DFT results

At the r2SCAN molecular dynamics level, the recoil ejection of SiH2 from the surface of (100) face of silicon, 2×1 reconstructed and covered with one hydrogen per dimer atom, after gaining 0.8 HCl units per square nanometer (individual trajectory after a 6.438 eV surface-normal kick toward the vacuum on SiH₂ as a whole, linked to the slab by 2 Si–Si bonds, its Si located 1.78 Å below the uppermost atom, 1.18 nm² cell at 0 K) shows a normal kinetic energy of SiH₂ at 8.47 fs of 5.52 eV, a normal kinetic energy of SiH₂ at 18.21 fs of 3.71 eV, a normal kinetic energy of SiH₂ at 29.14 fs of 2.10 eV, a normal kinetic energy of SiH₂ at 47.27 fs of 0.61 eV, a normal kinetic energy of SiH₂ at 87.03 fs of 0.10 eV and a normal kinetic energy of SiH₂ at 157.49 fs of 0.10 eV.

According to r2SCAN molecular dynamics, the recoil ejection of SiH2 from the surface of hydrogen-terminated Si₀.₅Ge₀.₅ (100)-(2×1) with singly capped dimer atoms, modified by adding 0.8 × 10¹⁴ cm⁻² of HCl (individual trajectory after a 6.202 eV surface-normal kick toward the vacuum on SiH₂ as a whole, linked to the slab by 2 Si–Si bonds, its Si located 1.84 Å below the uppermost atom, 1.22 nm² cell at 0 K) has a normal kinetic energy of SiH₂ at 8.61 fs of 5.30 eV, a normal kinetic energy of SiH₂ at 18.56 fs of 3.49 eV, a normal kinetic energy of SiH₂ at 29.89 fs of 1.88 eV, a normal kinetic energy of SiH₂ at 48.21 fs of 0.71 eV, a normal kinetic energy of SiH₂ at 79.01 fs of 0.31 eV and a normal kinetic energy of SiH₂ at 114.21 fs of 0.27 eV.